At the DFT (r2SCAN) level, BaPb3S4 (Cmmm) (-1.6% uniaxial strain along [010]) shows a computed smallest direct gap of 1.121 eV.
At the vdW-DF3-opt2 level, CsLiWO4 (I-4) shows a computed smallest direct gap of 4.572 eV.